r²SCAN+SOC gives Mg6Pd2Zn (P-3m1) a mean density of states in a window of roughly ±0.4 eV centred on E_F of 0.282 states/eV per atom.
DFT-PBEsol gives a neutral Va(V) center (13-fold site) in V3Pd2 (#139) (25-atom cell) a mean density of states in a window of roughly ±0.4 eV centred on E_F of 0.958 states/eV per atom.
r²SCAN+rVV10 predicts that a neutral Pd vacancy in CoPdSi (P4/nmm) (24-atom cell) has a mean density of states in a window of roughly ±0.4 eV centred on E_F of 0.832 states/eV per atom.
DFT (r2SCAN) gives a neutral Vac(Sn) center (next to 2 Ge and 2 Si) in SnGe6Si (#8) (32-atom cell) a mean density of states in a window of roughly ±0.4 eV centred on E_F of 0.145 states/eV per atom.